Relaxed structures from a DFT study of S on As's site at the As core of the 90° Shockley partial in AlAs (F-43m)

They can include metastable forms and reference structures, such as a clean host or a free molecule. Learned potentials proposed many of the starting structures, and made any amorphous part.

The defect in the dipole's cell (Al288As287S, charge -1), relaxed in r2SCAN:
576
Lattice="19.6482 -19.728 0.0167 22.0094 19.728 -0.0284 0 0 16.0645" pbc="T T T"
As 10.982 -10.279 0.01
As 20.348 -6.995 0.008
As 27.238 -6.994 0.013
Al 22.67 -6.16 0.007
Al 29.549 -6.216 0.03
Al 8.616 -6.121 0.008
As 36.335 -3.836 0.014
As 8.524 -3.665 0.01
As 22.807 -3.699 0.011
Al 18.223 -2.879 0.005
Al 25.129 -2.855 0.006
As 18.587 -0.436 0.001
As 25.446 -0.401 0.004
Al 7.929 0.407 0.031
Al 20.905 0.417 -0.005
As 21.188 2.87 0.005
As 28.15 2.885 0.028
Al 16.684 3.747 0.003
Al 23.513 3.715 0.01
As 30.614 6.14 0.036
As 16.753 6.189 0.007
As 23.629 6.174 0.004
Al 19.049 6.993 0.002
Al 25.955 7.002 0.011
Al 32.963 6.954 -0.011
As 12.153 9.43 -0.014
As 19.071 9.444 -0.001
As 25.997 9.465 -0.004
Al 14.458 10.216 0.017
Al 21.369 10.28 -0.01
Al 28.324 10.291 0.002
As 28.302 12.755 -0.017
Al 16.74 13.451 -0.007
As 29.626 -3.76 0.051
As 3.431 -0.412 0.056
Al 30.531 3.662 0.093
As 14.441 12.662 0.051
Al 31.935 -3.026 0.186
Al 13.98 0.609 0.255
As 32.359 -0.605 0.572
Al 11.651 0.605 1.362
As 34.694 -0.616 1.677
Al 12.2 -6.065 1.947
As 12.268 -3.579 1.856
As 10.96 2.931 1.92
As 16.958 -16.849 1.983
Al 19.274 -16.02 1.997
As 19.162 -13.563 2.004
As 26.057 -13.522 1.988
Al 14.463 -12.781 2.002
Al 21.475 -12.739 2.008
As 14.471 -10.294 2.003
As 21.449 -10.28 2.01
As 28.335 -10.274 2
Al 16.81 -9.46 2.011
Al 30.653 -9.526 2.012
Al 9.828 -9.4 2.023
Al 23.757 -9.447 2.014
As 30.65 -7.094 2.022
As 16.861 -6.989 2.019
As 23.795 -6.99 2.017
As 9.847 -6.906 2.014
Al 19.201 -6.168 2.018
Al 26.105 -6.179 2.017
As 5.037 -3.661 2.012
As 19.34 -3.705 2.028
As 26.202 -3.718 2.018
Al 35.141 -3.038 1.982
Al 21.68 -2.865 2.019
Al 28.507 -2.921 2.033
Al 14.713 -2.823 1.988
As 28.776 -0.46 1.988
As 21.986 -0.412 2.026
Al 4.639 0.427 2.04
Al 17.553 0.397 2.043
Al 24.315 0.441 2.006
Al 39.352 0.433 1.951
As 4.215 2.873 1.989
As 17.764 2.858 2.013
As 24.659 2.89 2.026
Al 34.167 3.546 1.97
Al 20.064 3.695 2.02
Al 27.014 3.713 2.045
Al 6.479 3.757 1.958
Al 13.228 3.792 1.972
As 34.135 6.056 1.977
As 13.289 6.229 2.005
As 20.177 6.154 2.011
As 27.119 6.178 2.026
Al 8.707 7.014 1.958
Al 15.6 6.978 2.012
Al 22.483 6.999 2.013
Al 29.466 6.983 2.048
As 15.614 9.421 2.02
As 22.523 9.46 2.001
As 29.508 9.466 2.015
Al 17.914 10.234 2.011
Al 24.838 10.298 2.003
As 17.887 12.683 2.009
As 24.815 12.761 1.988
Al 20.172 13.537 1.989
Al 27.135 13.604 1.993
As 20.068 15.994 1.974
Al 22.346 16.847 1.97
As 22.013 19.301 1.973
Al 32.944 -6.317 2.101
Al 7.364 -2.786 2.051
As 15.276 -0.427 2.069
As 31.725 2.771 2.106
As 32.898 -3.884 2.222
As 7.022 -0.338 2.171
Al 31.043 0.383 2.389
As 11.797 -0.388 3.679
Al 35.751 0.412 3.798
Al 11.21 -2.762 3.927
As 38.133 -0.427 3.88
Al 9.855 3.785 3.949
As 20.429 -16.851 4.008
Al 22.732 -16.024 4.018
As 15.668 -13.572 4.008
As 22.621 -13.567 4.017
Al 17.997 -12.746 4.013
Al 24.92 -12.741 4.014
As 10.992 -10.282 4.021
As 17.979 -10.283 4.016
As 24.883 -10.289 4.019
Al 20.302 -9.459 4.019
Al 27.187 -9.492 4.014
Al 13.318 -9.409 4.005
As 27.189 -7.053 4.025
As 20.35 -6.998 4.022
As 13.344 -6.917 3.989
Al 29.506 -6.338 4.028
Al 22.667 -6.162 4.024
Al 15.706 -6.13 4.027
Al 8.691 -6.003 4.027
As 29.494 -3.919 4.019
As 36.296 -3.773 4.003
As 15.813 -3.663 4.041
As 22.798 -3.703 4.027
As 8.721 -3.486 4.032
Al 3.805 -2.867 4.013
Al 18.199 -2.862 4.037
Al 25.115 -2.873 4.026
As 3.452 -0.416 4.009
As 25.395 -0.416 4.022
Al 1.134 0.426 3.986
Al 14.095 0.386 4.044
Al 27.699 0.421 3.967
As 14.317 2.86 3.969
As 21.195 2.871 4.032
As 28.196 2.851 4.049
As 35.439 2.852 3.963
As 7.552 3.017 3.995
Al 16.617 3.675 4.011
Al 23.517 3.719 4.033
Al 37.783 3.693 3.96
As 16.719 6.133 4.018
As 9.849 6.231 3.962
As 23.638 6.183 4.023
Al 32.985 6.95 3.996
Al 12.149 7.012 4.011
Al 19.023 6.957 4.018
Al 25.964 7.021 4.027
As 12.149 9.449 4.02
As 19.061 9.411 4.012
As 26.019 9.491 4.012
Al 14.468 10.194 4.035
Al 21.359 10.263 4.01
Al 28.35 10.338 4.013
As 21.329 12.721 3.996
As 28.363 12.823 3.998
Al 16.729 13.494 4.008
Al 23.63 13.56 3.994
As 23.515 16.017 3.979
Al 18.894 16.848 3.955
As 18.573 -0.418 4.102
Al 20.907 0.417 4.067
Al 30.613 3.624 4.118
As 30.638 6.112 4.062
As 14.46 12.628 4.064
Al 31.714 -3.053 4.221
Al 8.04 0.618 4.267
As 31.198 -0.632 4.722
Al 10.363 0.603 5.381
As 28.924 -0.605 5.825
As 34.851 -0.482 5.834
Al 39.306 0.417 5.911
As 10.97 2.939 5.937
As 16.942 -16.858 6.004
Al 19.264 -16.031 6.019
As 19.157 -13.569 6.025
As 26.053 -13.521 6.039
Al 14.509 -12.73 6.02
Al 21.471 -12.747 6.028
As 14.494 -10.257 6.012
As 21.444 -10.285 6.03
As 28.336 -10.273 6.024
Al 23.751 -9.456 6.026
Al 30.648 -9.502 6.048
Al 9.833 -9.405 6.03
Al 16.829 -9.445 6.025
As 16.879 -6.982 6.023
As 23.784 -7 6.034
As 9.848 -6.911 6.03
Al 19.216 -6.164 6.033
Al 26.096 -6.205 6.037
Al 12.198 -6.065 6.019
As 26.176 -3.752 6.041
As 5.014 -3.691 6.016
As 19.36 -3.706 6.035
As 12.258 -3.576 6.022
Al 28.488 -3.026 6.021
Al 21.701 -2.867 6.045
Al 35.145 -2.949 5.992
Al 7.328 -2.803 6.025
As 4.202 2.879 6.021
As 17.736 2.857 6.03
As 24.672 2.892 6.039
Al 13.258 3.724 5.985
Al 20.05 3.687 6.034
Al 27.024 3.712 6.034
Al 34.267 3.691 6.019
Al 6.476 3.757 6.029
As 20.167 6.148 6.029
As 13.282 6.178 6.007
As 27.126 6.178 6.031
As 34.192 6.157 6.005
Al 8.708 7.009 5.983
Al 15.591 6.956 6.027
Al 22.476 6.991 6.028
Al 29.468 6.999 6.043
As 15.614 9.399 6.037
As 22.518 9.452 6.02
As 29.508 9.477 6.021
Al 17.912 10.224 6.014
Al 24.832 10.287 6.018
As 17.891 12.673 5.997
As 24.805 12.747 6.005
Al 20.168 13.548 5.996
Al 27.123 13.583 6
As 20.055 16.01 5.964
Al 22.339 16.858 5.978
As 22.01 19.315 5.953
As 30.646 -7.063 6.058
Al 32.955 -6.315 6.081
As 32.932 -3.879 6.133
Al 14.675 -2.8 6.069
As 6.747 -0.405 6.102
As 22.054 -0.419 6.059
Al 4.471 0.418 6.061
Al 17.382 0.409 6.096
Al 24.375 0.44 6.057
As 31.936 2.832 6.128
As 14.995 -0.353 6.196
Al 32.633 0.448 6.362
As 10.22 -0.404 7.681
Al 35.997 0.409 7.801
Al 10.844 -2.784 7.935
As 38.285 -0.442 7.946
As 20.409 -16.857 8.037
Al 22.712 -16.025 8.041
As 15.672 -13.568 8.033
As 22.62 -13.562 8.039
Al 17.998 -12.742 8.038
Al 24.911 -12.697 8.034
As 10.993 -10.27 8.045
As 17.981 -10.276 8.038
As 24.896 -10.246 8.037
Al 20.305 -9.452 8.041
Al 13.329 -9.435 8.028
Al 27.208 -9.447 8.032
As 13.377 -6.959 8.007
As 20.358 -6.988 8.046
As 27.238 -6.992 8.046
Al 15.729 -6.153 8.036
Al 22.68 -6.155 8.049
Al 8.617 -6.123 8.041
As 36.32 -3.827 7.958
As 8.524 -3.666 8.044
As 15.868 -3.696 8.035
Al 3.815 -2.855 8.032
Al 18.233 -2.874 8.049
As 18.604 -0.431 8.046
As 25.613 -0.41 7.998
Al 1.076 0.414 8.044
Al 28.006 0.426 8.003
As 35.455 2.828 8.019
As 7.619 2.883 8.009
As 21.193 2.871 8.042
As 28.239 2.874 8.015
As 14.396 3.011 8.02
Al 23.519 3.713 8.044
Al 37.783 3.693 8.008
Al 9.874 3.77 7.953
Al 16.68 3.751 8.039
As 30.643 6.139 8.042
As 9.845 6.216 7.988
As 16.75 6.192 8.041
As 23.631 6.173 8.038
Al 12.152 6.988 8.017
Al 19.045 6.997 8.035
Al 25.959 6.997 8.038
Al 32.988 6.966 8.023
As 12.149 9.43 8.032
As 19.068 9.447 8.03
As 25.999 9.461 8.027
Al 14.463 10.193 8.044
Al 21.366 10.285 8.024
Al 28.325 10.293 8.029
As 21.327 12.743 8.011
As 28.302 12.756 8.015
Al 16.738 13.459 7.999
Al 23.632 13.575 8.01
As 23.516 16.032 7.995
Al 18.909 16.824 7.977
Al 29.549 -6.205 8.064
As 22.83 -3.691 8.055
As 29.618 -3.741 8.065
Al 25.161 -2.856 8.059
As 3.423 -0.411 8.098
Al 7.928 0.407 8.069
Al 20.93 0.416 8.053
Al 30.627 3.659 8.083
As 14.451 12.63 8.065
Al 31.945 -3.041 8.188
Al 13.976 0.611 8.29
As 32.527 -0.645 8.577
Al 11.649 0.605 9.395
As 34.806 -0.672 9.631
As 12.268 -3.578 9.89
As 16.936 -16.881 10.04
Al 19.25 -16.034 10.048
As 19.155 -13.572 10.046
As 26.059 -13.516 10.025
Al 14.466 -12.784 10.046
Al 21.47 -12.74 10.047
As 14.477 -10.295 10.042
As 21.455 -10.278 10.047
As 28.336 -10.261 10.038
Al 16.813 -9.46 10.049
As 9.848 -6.906 10.048
Al 12.2 -6.064 9.982
As 5.034 -3.663 10.047
Al 35.192 -3.092 9.972
Al 14.713 -2.821 10.022
Al 24.456 0.423 10.036
Al 39.25 0.379 10.046
As 4.217 2.875 10.025
As 10.96 2.932 9.954
As 17.764 2.864 10.046
As 24.69 2.881 10.04
Al 34.149 3.557 10.044
Al 27.048 3.689 10.043
Al 6.48 3.763 9.993
Al 13.226 3.793 10.006
As 34.142 6.064 10.024
As 13.289 6.229 10.041
As 20.175 6.161 10.043
As 27.134 6.161 10.039
Al 8.707 7.024 9.995
Al 15.6 6.981 10.049
Al 22.483 7.001 10.043
As 22.522 9.463 10.034
As 29.511 9.467 10.036
Al 17.909 10.243 10.038
Al 24.837 10.297 10.032
As 17.877 12.693 10.027
As 24.813 12.76 10.021
Al 20.16 13.55 10.019
Al 27.133 13.602 10.025
As 20.043 16.003 10
Al 22.323 16.853 10
As 21.956 19.301 10.01
Al 30.646 -9.498 10.055
Al 9.832 -9.4 10.057
Al 23.764 -9.437 10.051
As 30.645 -7.059 10.069
As 16.87 -6.987 10.056
As 23.817 -6.978 10.055
Al 32.961 -6.351 10.11
Al 19.21 -6.164 10.056
Al 26.13 -6.154 10.058
As 19.362 -3.7 10.065
As 26.265 -3.692 10.068
Al 21.71 -2.858 10.063
Al 28.584 -2.881 10.092
Al 7.36 -2.787 10.085
As 15.275 -0.425 10.101
As 22.082 -0.409 10.055
As 28.96 -0.43 10.08
Al 4.634 0.427 10.08
Al 17.551 0.402 10.075
As 31.724 2.827 10.125
Al 20.064 3.702 10.05
Al 29.475 6.985 10.054
As 15.613 9.423 10.058
As 32.955 -3.939 10.181
As 7.018 -0.339 10.207
Al 31.263 0.407 10.363
As 11.796 -0.389 11.71
As 37.929 -0.437 11.926
As 20.432 -16.856 12.043
As 15.623 -13.656 12.047
Al 17.957 -12.788 12.05
Al 24.929 -12.718 12.048
Al 13.316 -9.414 12.041
As 13.345 -6.921 12.023
As 36.313 -3.795 12.03
Al 3.793 -2.868 12.045
Al 11.208 -2.762 11.958
As 3.434 -0.417 12.04
Al 35.013 0.216 11.98
Al 1.105 0.413 12.018
As 14.318 2.861 12
As 7.556 3.018 12.026
Al 37.696 3.577 12.014
Al 16.617 3.68 12.044
Al 23.531 3.713 12.049
Al 9.858 3.789 11.982
As 9.851 6.236 11.994
As 23.645 6.178 12.045
Al 32.978 6.949 12.036
Al 12.15 7.019 12.043
Al 19.022 6.965 12.049
Al 25.972 7.011 12.044
As 19.056 9.421 12.043
As 26.021 9.483 12.036
Al 21.355 10.268 12.04
Al 28.352 10.332 12.04
As 21.319 12.726 12.027
As 28.363 12.817 12.028
Al 16.728 13.484 12.04
Al 23.622 13.562 12.025
As 23.501 16.017 12.008
Al 18.889 16.904 11.988
Al 22.732 -16.018 12.052
As 22.629 -13.557 12.051
As 10.991 -10.284 12.058
As 17.966 -10.313 12.05
As 24.909 -10.258 12.054
Al 20.293 -9.47 12.054
Al 27.215 -9.435 12.05
As 20.36 -7.003 12.057
As 27.254 -6.978 12.065
Al 22.681 -6.155 12.061
Al 29.566 -6.182 12.079
Al 15.705 -6.132 12.059
Al 8.689 -6.004 12.058
As 15.815 -3.664 12.071
As 22.84 -3.694 12.066
As 29.672 -3.721 12.096
As 8.719 -3.488 12.064
Al 18.201 -2.86 12.063
Al 25.17 -2.852 12.079
As 18.588 -0.417 12.119
As 25.539 -0.402 12.081
Al 14.093 0.387 12.074
Al 20.929 0.417 12.07
Al 27.894 0.429 12.116
As 35.309 2.694 12.051
As 21.205 2.873 12.052
As 28.183 2.881 12.082
Al 30.559 3.675 12.132
As 16.719 6.139 12.054
As 30.625 6.147 12.081
As 12.149 9.457 12.051
Al 14.466 10.203 12.075
As 14.454 12.635 12.105
Al 31.975 -2.896 12.167
As 32.461 -0.472 12.275
Al 8.043 0.619 12.298
Al 10.365 0.605 13.412
Al 39.231 0.356 13.881
As 16.931 -16.901 14.032
Al 19.247 -16.046 14.042
Al 14.461 -12.785 14.048
As 14.474 -10.299 14.042
Al 12.196 -6.066 14.049
As 5.013 -3.695 14.043
As 4.21 2.881 14.048
As 10.973 2.94 13.968
Al 13.261 3.725 14.016
As 34.135 6.079 14.047
As 13.286 6.178 14.035
Al 8.714 7.022 14.012
As 22.519 9.45 14.046
Al 24.835 10.283 14.044
As 17.884 12.677 14.041
As 24.804 12.744 14.031
Al 20.162 13.553 14.03
Al 27.123 13.579 14.03
As 20.041 16.011 13.997
Al 22.325 16.857 14.011
As 21.974 19.309 13.985
As 19.149 -13.582 14.055
As 26.06 -13.513 14.068
Al 21.466 -12.746 14.057
As 21.451 -10.281 14.061
As 28.347 -10.256 14.054
Al 16.81 -9.469 14.053
Al 30.655 -9.474 14.072
Al 9.829 -9.404 14.063
Al 23.762 -9.436 14.057
As 16.871 -7 14.052
As 23.816 -6.975 14.067
As 30.665 -7.03 14.086
As 9.845 -6.91 14.062
Al 32.968 -6.26 14.121
Al 19.208 -6.173 14.059
Al 26.132 -6.148 14.071
As 19.355 -3.713 14.058
As 26.277 -3.686 14.085
As 12.257 -3.577 14.052
Al 35.244 -3.014 14.077
Al 21.695 -2.869 14.062
Al 28.6 -2.86 14.102
Al 7.326 -2.804 14.054
Al 14.673 -2.8 14.097
S 35.13 -0.716 14.113
As 6.748 -0.406 14.129
As 22.044 -0.421 14.067
As 29.052 -0.419 14.146
Al 4.473 0.418 14.083
Al 17.383 0.409 14.111
Al 24.362 0.44 14.056
As 17.741 2.857 14.056
As 24.662 2.893 14.067
Al 34.135 3.582 14.051
Al 20.055 3.687 14.056
Al 27.006 3.728 14.076
Al 6.482 3.764 14.058
As 20.171 6.15 14.056
As 27.117 6.189 14.064
Al 15.591 6.964 14.063
Al 22.481 6.989 14.053
Al 29.46 7.001 14.082
As 15.612 9.41 14.078
As 29.505 9.478 14.056
Al 17.911 10.229 14.052
As 32.974 -3.817 14.185
As 14.996 -0.353 14.221
As 31.732 2.825 14.172
Al 31.477 0.37 14.324
As 10.223 -0.404 15.712
Al 35.995 0.332 15.927
As 13.371 -6.967 16.035
Al 10.845 -2.784 15.965
As 38.305 -0.448 16.007
Al 1.087 0.412 16.048
Al 27.777 0.442 16.039
As 35.43 2.76 16.007
As 7.621 2.883 16.038
Al 37.758 3.667 16.009
Al 9.877 3.771 15.983
As 9.849 6.217 16.015
Al 12.156 6.988 16.042
As 21.33 12.739 16.039
Al 23.635 13.571 16.04
As 23.52 16.029 16.021
Al 18.925 16.819 16.03
As 20.417 -16.859 16.053
Al 22.717 -16.025 16.065
As 15.654 -13.592 16.057
As 22.622 -13.562 16.065
Al 17.984 -12.755 16.062
Al 24.913 -12.697 16.061
As 17.971 -10.288 16.066
As 24.897 -10.246 16.067
Al 20.297 -9.459 16.068
Al 13.32 -9.445 16.053
Al 27.208 -9.447 16.061
Al 15.723 -6.16 16.061
As 15.861 -3.701 16.061
Al 3.818 -2.857 16.059
As 14.399 3.011 16.05
